crystal; system; functional; remark; mean ICOHP for Cl-Ge pairs where the added Cl binds to 1 Ge [eV]; average Cl–Ge ICOBI of added Cl atoms coordinated to 1 Ge
bare buckled-dimer Ge(100), p(2×2) cell, following chlorine adsorption to 7.8 × 10¹⁴ cm⁻²; 1.28 nm² slab cell; r2SCAN+rVV10; "a rebuilt layer, which a real surface needn't reach; from a provisional projection"; -6.45; 0.89